Simulation summary

compound, case, method, remark, "core-level Ir 4f7/2 binding energy (from the Fermi level, calibrated to one measured line) [eV]", core-level Ir 4f7/2 binding-energy shift (relative to the substrate's own line) [eV]
clean Ir(111) surface, "surface Ir atom (bonded to 9 Ir, and to Hf of the adsorbate; 0.1 Å above the adsorbate-free surface's top heavy atom; one of 2 alike) beside intact adsorbed HfCp(NMe2)3, areal coverage of 0.98 per square nanometer", RPBE ΔSCF on r2SCAN+rVV10 geometries, "its lab check passed, but had no case like this; partly dissociated, with a bond stretched by over 18%", 60.30, -0.51